Simulation summary

Calculations on a foreign Sn atom on the (0001) crystal face of ruthenium (No. 194) (stepped (01-19), unreconstructed, step type: A (close-packed, square microfacet), step sequence: alternating A/B, avg. terrace width: 10.5 Å, Sn line density: 1 per 8.1 Å of step, Sn adatom site: terrace hcp hollow) with GGA-PBEsol yield a Δz above the unrelaxed top layer of the terrace of 2.10 Å and a nearest Sn–Ru separation of 2.68 Å.
Calculations on a foreign Mo atom on the (111) crystal face of copper (No. 225) (top-layer Mo_Cu substitution midway between A steps, unreconstructed (557) vicinal with 12.4 Å wide terraces, 1 Mo per 7.6 Å of step) with GGA-PBEsol yield a Δz above the unrelaxed top layer of the terrace of 0.00 Å and a nearest Mo–Cu separation of 2.54 Å.
Calculations on a foreign Mn atom on the (110) crystal face of molybdenum (No. 229) (Mn embedded in the topmost layer midway between steps, replacing one Mo, Mn–Mn spacing 8.1 Å parallel to the steps, which run along [1-11] between 11.5 Å terraces on non-reconstructed vicinal (5 4 -1)) with GGA-PBEsol yield a Δz above the unrelaxed top layer of the terrace of -0.17 Å and a nearest Mn–Mo separation of 2.59 Å.
Calculations on the solute Ag on the (111) surface of Ni (Fm-3m) (unreconstructed, with the B step (close-packed, with a triangular microfacet), on the vicinal (332) surface with terraces 11.3 Å wide, one Ag per 7.3 Å of step, with Ag in place of a top-layer Ni atom in the terrace's middle) with GGA-PBEsol yield a Δz above the unrelaxed top layer of the terrace of 0.42 Å and a nearest Ag–Ni separation of 2.54 Å.
Calculations on the solute Cd on the (111) surface of Pd (Fm-3m) (unreconstructed, with the A step (close-packed, with a square microfacet), on the vicinal (557) surface with terraces 13.4 Å wide, one Cd per 8.2 Å of step, with Cd as an adatom on the terrace, in an fcc hollow) with GGA-PBEsol yield a Δz above the unrelaxed top layer of the terrace of 2.14 Å and a nearest Cd–Pd separation of 2.67 Å.
With GGA-PBEsol, we obtain for atomic chlorine adsorbed on the (111) surface of silver (No. 225) (non-reconstructed A-stepped (557) surface (close-packed ledges, square microfacets, terraces 14.1 Å across), 8.6 Å of ledge per Cl, central terrace site with CN = 1 to terrace Ag) a Δz above the unrelaxed top layer of the terrace of 2.32 Å and a nearest Cl–Ag separation of 2.37 Å.
Calculations on a foreign Ni atom on the (111) crystal face of rhodium (No. 225) (unreconstructed vicinal (332) surface, close-packed B-type steps (triangular microfacet), terrace width 12.3 Å, Ni adatom in an fcc hollow site on the terrace, one per 8.0 Å of step length) with GGA-PBEsol yield a Δz above the unrelaxed top layer of the terrace of 1.72 Å and a nearest Ni–Rh separation of 2.37 Å.